DFT results

We ran r2SCAN on InSb (F-43m) with N replacing 1.56% of the Sb atoms (2.3×10²⁰ cm⁻³) (without spin-orbit coupling, r2SCAN+rVV10 cell size and shape kept as before doping, periodically spaced neutral dopants) (remark: not checked against measurements; the doped cell is a semimetal) and found that its conduction-band velocity normalised to the undoped value, after correction for supercell folding, at the energy to which one electron per dopant would fill the band is 0.95, its unfolded conduction band (CB) weight at the Fermi level for an electron density equal to the dopant density is 87 %, its N contribution to the conduction band at the energy reached by filling it with one electron per dopant is 0.6 % and its replaced-atom character of the undoped conduction band at the energy corresponding to a filling of one electron per dopant is 0.7 %. We ran r²SCAN ΔSCF on r²SCAN+rVV10 geometries on an O atom (in a molecule with no bond to the surface; bonded to S; one of 2 alike) of intact adsorbed MeSO3H on a-HfO$_2$ (6.7 OH/nm²) (at a coverage of 0.84/nm²) (remark: its lab check passed, but had no case like this; one small patch, and a learned potential made the glass; at best metastable, as a reacted form is lower) and found that its E$_B$(O 1s) (adsorbate-free surface E$_{vac}$ = 0, calibrated to one experimental line) is 536.79 eV, its ΔE$_B$(O 1s) relative to the substrate line is 2.44 eV, its initial-state contribution to the O 1s core-level shift relative to the substrate peak is 0.83 eV and its final-state (screening) contribution to the O 1s binding energy shift from the substrate line is 1.61 eV. We ran r2SCAN on an O atom (bonded to 2 Ga and 2 Zn; 3.06 Å from the defect) at interstitial H (charge -1; as a hydroxyl; nearest metals Ga at 2.4 Å, Zn at 2.7 Å, Ga at 2.7 Å, Ga at 3.0 Å and Zn at 3.1 Å) in amorphous Ga-Zn oxide (Ga:Zn = 2:1) (remark: not checked against measurements; a learned potential made the glass; metals trap two of the electrons; without the cell's charged background, about 0.2 eV higher per unit of positive charge; with the core hole its sign may differ) and found that its initial-state ΔBE(O 1s) vs. the O mean in the defect-free film is 0.05 eV and its O 1s binding energy shift in the initial-state approximation, relative to the same atom without the defect is 0.09 eV. When the reaction NH3* + I* → NH2* + HI* on Si-terminated HfSi(210) (axes b < c < a) is calculated with optB88-vdW//rev-vdW-DF2 (remark: not checked against measurements), the energy of reaction with all species adsorbed separately is 1.57 eV. When an O atom (bonded to 1 Ga and 3 Zn at 1.86 to 2.09 Å) in amorphous gallium zinc oxide with an atomic Ga:Zn ratio of 1:2 (pristine structure from quench run 4) is calculated with r²SCAN with semicore states (remark: such values missed their lab check; a learned potential made the glass), the ¹⁷O C_Q is -2.80 MHz. We ran HSE06 on wurtzite ZnO in which Li replaces 4.17% of the cations and 2.08% of the O sites are left vacant for charge compensation (zero external stress, random alloy modelled by one Zn$_{46}$Li$_2$O$_{47}$ SQS) (remark: not checked against measurements) and found that its c-axis longitudinal acoustic velocity with piezoelectric stiffening is 6.28 km s⁻¹. When a Cu-for-Zn substitution in cubic zinc monosulfide (charge -1, atom: S with 3 Zn at 2.30 Å and 1 Cu at 2.31 Å, 2.3 Å from the defect) is calculated with r2SCAN, the ground-state q$_{Bader}$(S) is -0.92 e and the shift in the QTAIM atomic charge of S from its value in the defect-free crystal is 0.02 e. When adsorbed NH$_2$ on amorphous Ta$_2$O$_5$ at an OH coverage of 4.7 groups per nm² (coverage 0.79 per nm², reacted: NH4 (with H2 from the surface, unbound)) is calculated with r²SCAN+rVV10 (remark: not checked against measurements; one small patch, and a learned potential made the glass; the surface is metastable, as it has a lower form; other products may be lower), the adsorption energy with surface reaction, referenced to the gas-phase molecule (exothermic negative) is -0.98 eV. We ran HSE06 on a Sb-for-Hf substitution in ordered Hf$_{0.5}$Zr$_{0.5}$O$_2$ [No. 7] (net spin moment: 0 μB for charge +1, 1 μB for charge 0) (remark: one charge is never the lowest (negative U); such values missed their lab check) and found that its ΔE$_{rel}$ at q = +1, initial geometry q = 0 is 1.48 eV, its Huang–Rhys factor in charge state +1, starting from the geometry of charge state 0 is 32, its effective mode energy in charge state +1, one-dimensional +1/0 configuration coordinate is 41 meV, its ΔE$_{rel}$ at q = 0, initial geometry q = +1 is 1.52 eV, its Huang–Rhys factor in charge state 0, starting from the geometry of charge state +1 is 38 and its effective mode energy in charge state 0, one-dimensional +1/0 configuration coordinate is 36 meV. We ran HSE06 on r²SCAN+rVV10 geometries on a free-standing (10-10) film of 5 cation layers cut from hexagonal (P-3m1) La2O3 (indexed on a 3.9 × 3.9 × 6.1 Å cell, bare) (remark: not checked against measurements; the k-mesh can miss a band edge) and found that its electron affinity from the bulk band edge for the surface with the higher vacuum level is 0.97 eV and its electron affinity from the bulk CBM at the surface with the lower vacuum level is 0.94 eV. When the reaction IrCp(CO)2* → Ir(cyclo[CCHCHCHCH])(CO)2* + H* on Ir(211) precovered with 7.7 CO per nm² (1.82 nm² cell) is calculated with optB88-vdW//rev-vdW-DF2 (remark: the same calculation in rev-vdW-DF2 missed its lab check on clean surfaces' barriers), the E$_{TS}$ − E(gas-phase reactant) is -1.94 eV and the coverage-induced shift of the transition-state energy from its clean-surface value, both relative to the gas phase is 2.09 eV. We ran HSE06 on an As-vacancy defect close to the Al$_2$O$_3$-on-GaAs(001) interface (GaAs termination: Ga) (1.7 Å deep in GaAs, measured from interface 1 (upper cation-terminated (001) face of GaAs against Al$_2$O$_3$), 4 Ga neighbours) (remark: one site in one model; one charge is only metastable; the defect moves or rebonds away from this site; includes a wider rearrangement of the stack; not converged with the cell's size; this method missed its lab check; includes rebonding) and found that its E$_T$,vert(-2→-1) − E$_V$(GaAs) is 0.30 eV, its lattice relaxation energy following the vertical -2 → -1 transition is 1.19 eV and its mass-weighted structural difference between the equilibrium geometries in charge states -1 and -2 is 25.3 amu^½ Å. When a N-for-O substitution adjacent to a F-for-O substitution in cubic scandium sesquioxide (charge 0, C1 symmetry, atom: the defect's N, with 4 Sc as neighbours) is calculated with r2SCAN, the largest wavenumber from the one-atom partial Hessian (rest of the lattice frozen) is 652 cm^-1, the Einstein wavenumber along the intermediate principal axis (all other atoms fixed) is 524 cm^-1 and the lowest principal Einstein frequency of the atom with the rest of the lattice held fixed is 498 cm^-1. When an ordered monolayer of the phosphonic acid C6H7O3P (R-PO(OH)2 → RPO3H* + ½ H2, R = phenyl) on pristine Ta-terminated θ-TaN (0001) surface (surface density 4.48 molecules per nm², 2 in each cell) is calculated with optB88-vdW on rev-vdW-DF2 geometries (remark: this kind of calculation missed its lab check; such changes were mostly too negative; noisy by about 0.05 eV; a packing with broken molecules is lower, so the layer may not last), the change in work function after coating (Δφ) is -3.23 eV. When a dangling bond on a Ge atom back-bonded to three O atoms near the interface between nitrided GeO$_2$ and Ge(001) (5.1 Å into the amorphous GeO2 from interface 1, total charge 0, reaction: Ge• + HF → Ge-F + H) is calculated with HSE06 + transition-state theory with a kT/h prefactor (remark: one path at one site in one model; the released atom ends up bonded, not free; an end point may not be fully relaxed; more than one step, with one saddle converged; not checked against measurements), the log10(k$_f$/s⁻¹) with zero-point energy correction at 125 °C is -6.6 and the log10(k$_f$/s⁻¹) with zero-point energy correction at 400 °C is 1.6. We ran LAK on r²SCAN geometries on an O atom (bonded to 1 In and 2 Ga; 3.87 Å from the defect) at an O vacancy holding one H (charge -1; as H on metal; the missing O was bonded to 1 In and 2 Ga; nearest metals Ga at 1.7 Å, In at 1.8 Å, Ga at 2.2 Å, Ga at 3.2 Å and Ga at 3.3 Å) in amorphous indium gallium oxide with an atomic In:Ga ratio of 1:5 (remark: such values missed their lab check; a learned potential made the glass; metals trap two of the electrons, and in HSE06 such forms are almost never as stable as charge +1; the sign means little, as η is near 1) and found that its ¹⁷O C_Q is -4.80 MHz.